Calculated properties

Compound	Space group	Theory	Directionally averaged coefficient of linear thermal expansion at room temperature from HSE06 within the full quasiharmonic approximation [ppm/°C]	expt.
HfZr2C3	No. 71	fully quasi-harmonic phonons in HSE06 (with r²SCAN's k-mesh correction)	5.9	-
wolframite-type ScTaO4	P2/c	fully quasi-harmonic phonons in HSE06 (with r²SCAN's k-mesh correction)	4.3	-
ZnSc2O4	No. 227	fully quasi-harmonic phonons in HSE06 (with r²SCAN's k-mesh correction)	7.5	-
fluorite-type NiSi2	-	fully quasi-harmonic phonons in HSE06 (with r²SCAN's k-mesh correction)	10.5	linear thermal expansion coefficient = 12.06 10⁻⁶/K